Calculated properties

C3 In5 N1 (No. 186)
functional: HSE06
remark: doubtful: it includes the strain energy of another functional's geometry
ΔH_f: 0.78 eV per atom

Co2 Cr1 (No. 63), -1% (001) biaxial strain
functional: r²SCAN+rVV10
V/N: 10.1 Å³/atom

Al1 Ge2 In1 O7 (No. 12)
functional: r2SCAN
average electron effective mass: 0.32 m_e

Al3 Bi1 Ga1 P3 (No. 160)
functional: TPSS
remark: doubtful: the gap is so narrow that the bands may be inverted
average electron effective mass: 0.27 m_e

Ge1 Hf1 O3 (No. 221), pressure: 12 GPa
functional: r2SCAN
remark: doubtful
m_h* (harmonic average over directions): 1.602 m_e

BeZn4Se4Te (R3m)
functional: r2SCAN
ΔH_f: -0.78 eV per atom

TiCl2 (Fmm2)
functional: r²SCANh+SOC
calculated smallest direct gap: 1.674 eV

Ag2 Ge1 S1 Te2 (No. 36), uniaxial strain ∥ [100]: +1.6%, transverse dimensions constant
functional: r2SCAN
average nearest-neighbor distance: 2.482 Å
shortest Ag–neighbor distance in the first coordination shell: 2.564 Å
longest Ag–neighbour distance in the first coordination sphere: 2.907 Å